Calculated properties

ZrO2 (P42/nmc), interstitial Pd
functional: DFT-HSE06
remark: a lower state may be missing; this method missed its lab check on levels
emission linewidth at room temperature for hole capture by the +1 charge state: 0.75 eV

neutral V atom interacting with a neutral Br atom in vacuum, lowest state found, E(AB) − E(A) − E(B)
functional: scalar-relativistic LDA
remark: not checked against measurements
interatomic potential energy U(r) at r = 1.2 Å: 45.88 eV
interatomic potential energy U(r) at r = 1.3 Å: 28.36 eV
interatomic potential energy U(r) at r = 1.4 Å: 16.91 eV
interatomic potential energy U(r) at r = 1.5 Å: 9.323 eV
interatomic potential energy U(r) at r = 1.6 Å: 4.289 eV
interatomic potential energy U(r) at r = 1.8 Å: -1.351 eV

bare (111)-oriented iridium surface, C atom (in C8H13Pt; bonded to 3 H and C) of the adsorbed product of the step Pt(MeCp)Me3 → Pt(MeCp)Me2* + Me*, at a coverage of 0.98/nm²
functional: RPBE ΔSCF on r²SCAN+rVV10 geometries
remark: not checked against measurements; the product may have lower forms
core-level C 1s binding-energy shift (relative to C bonded to 3 H and C in gaseous Pt(MeCp)Me3, after adding the adsorbate-free surface's work function): -0.99 eV

GaP (F-43m), slip by 1/2[1-10] on (111), in the shuffle set, with 10×10²⁰ free electrons per cm³
functional: DFT-r2SCAN
remark: not checked against measurements
unstable stacking energy, atoms relaxed laterally as well as along the fault normal: 1097 mJ/m²
normalized displacement at the GSFE curve maximum, with sideways relaxation also allowed: 0.5

Os3Sn7 (Im-3m), r2SCAN-optimized geometry
functional: r²SCAN + SOC + Boltzmann transport with a constant mean free path
remark: not checked against measurements
relative resistivity change in a transverse magnetic field (orbital effect, averaged over three axes, B times mean free path of 100 T nm): 4.9 %
relative resistivity change in a transverse magnetic field (orbital effect, averaged over three axes, B times mean free path of 1000 T nm): 150 %
ordinary (orbital) longitudinal magnetoresistance averaged over three axes at a field–mean-free-path product of 100 T nm: 2.4 %
ordinary (orbital) longitudinal magnetoresistance averaged over three axes at a field–mean-free-path product of 1000 T nm: 39 %

dissociation step SiCl2N(CH3)2(a) → N(CH3)2(a) + SiCl2(a) on the Si-terminated (10-11) slab of hexagonal MoSi2
functional: RPBE//rev-vdW-DF2
remark: not checked against measurements
Δ_rE for separately adsorbed species: -0.31 eV

AlBr2(a) → AlBr(a) + Br(a) on the Al-terminated (110) face of Al3Ta
functional: optB88-vdW//rev-vdW-DF2
remark: this method puts whole depositions too far uphill; the surface itself rearranges
Δ_rE for separately adsorbed species: 0.42 eV

CoSi2 (Fm-3m), Si-site Zr (Zr_Si)
functional: r²SCAN + defect scattering theory
remark: not checked against measurements
residual resistivity per atomic percent in the dilute limit: 15.5 μΩ cm per at.%

GaAs (F-43m), Cu_i at the Ga-terminated core of the 30° Shockley partial, Burgers vector 1/6⟨112⟩, line along ⟨110⟩, glide plane (111), core structure: glide set, with its core atoms paired along the line, one defect per 16.0 Å of line
functional: DFT-r2SCAN
remark: this method missed its lab check in Si; includes the potential of a charged line, which depends on the cell
defect–dislocation interaction energy at defect charge q = +1, with attraction counted as positive: 0.65 eV

(101) twin boundary in TiSi2 with the C54 structure, cell setting with a < b < c
functional: r²SCAN + Landauer transport
remark: this method missed its lab check on pure metals' clean boundaries
Sharvin-corrected specific resistance: 0.952 fΩ m²
mean electron reflection probability: 38.0 %
specific Landauer conductance (per unit area): 0.3989 ×10¹⁵ S/m²

low-density a-InGaZnO4 (ρ = 5.24 g/cm³), Zn atom (bonded to 4 O; 3.73 Å from the defect) at an O vacancy holding two H (charge 0; as two H on metals; the missing O was bonded to 2 In and 1 Ga; nearest metals Ga at 1.8 Å, In at 2.3 Å, In at 2.4 Å, Ga at 3.2 Å and Ga at 3.4 Å)
functional: LAK on r²SCAN geometries
remark: such values missed their lab check; a learned potential made the glass
C_Q(⁶⁷Zn): 25.6 MHz

hydroxylated wurtzite ZnO(10-10), with 3.0 terminal OH, 3.0 bridging OH and 3.0 H2O per nm², band of the O-H stretch of OH bonded to Zn (4 modes per cell), 1.3 nm² cell
functional: r²SCAN+rVV10
remark: such values missed their lab check in r2SCAN+rVV10
ω_harm (intensity-weighted mean): 3806 cm⁻¹
fundamental frequency in the Morse oscillator model: 3618 cm⁻¹
harmonic vibrational frequency upon H-to-D isotopic substitution: 2771 cm⁻¹

formation of a rearranged SnI2⁺ ion via e⁻ + SnHI2 → SnI2⁺ + H + 2e⁻ in the gas phase
functional: CCSD(T)//ωB97X-D3(BJ)
remark: not checked against measurements
thermodynamic energy threshold E_thr at 0 K: 9.95 eV

reaction Ni(tmeda)Cl2(g) + 3 SiH3N(CH3)2(g) → NiSi2(s) + tmeda(g) + 3 HN(CH3)2(g) + SiCl2(g) + 3 H2(g), tmeda: tetramethylethylenediamine
functional: ωB97M(2) with measured sublimation enthalpies and rev-vdW-DF2's formation energy of the solid
remark: the same calculation in ωB97M-V missed its lab check
enthalpy change of the reaction at 298 K: 1.02 eV

gas-phase reaction [GaH2(NH2)]2 → 2 GaH2(NH2)
functional: ωB97M-V//PBE0-D3(BJ)
remark: not checked against measurements
298 K dissociation enthalpy: 184.6 kJ mol⁻¹
reaction Gibbs free energy at 298 K and 1 bar: 128 kJ mol⁻¹
reaction Gibbs free energy at 500 K and 1 bar: 89 kJ mol⁻¹
reaction Gibbs free energy at 700 K and 1 bar: 51 kJ mol⁻¹

Si dangling bond (Ge, O, Si back bonds) near the interface in HfO2/SiO2/Si0.75Ge0.25(001) strained to match Si, 0.6 Å into the Si0.75Ge0.25 from interface 1, the upper (001) face of Si0.75Ge0.25 against SiO2, total charge 0, reaction: Si• + NH3 → Si-NH2 + H
functional: DFT-r2SCAN
remark: one path at one site in one model; the bonds that change differ from those named; the released atom ends up bonded, not free; the products have a lower arrangement; not checked against measurements
final-state energy relative to the isolated neutral dangling bond and gas-phase NH3: 0.06 eV